{"compound": "monoclinic zirconium(IV) oxide", "system": "Os incorporated on the Zr sublattice (OsZr), charge 0, spin 1, about C1 symmetry, nucleus: Zr with 7 O at 2.05 to 2.26 Å, 3.19 Å from the atom with the most spin", "method": "DFT-HSE06", "remark": "hardly checked against measurements for such a metal; the isotropic part is numerically unsure by about 3 MHz; the isotropic part lacks core polarization", "isotropic ⁹¹Zr HFCC [MHz]": -10.3}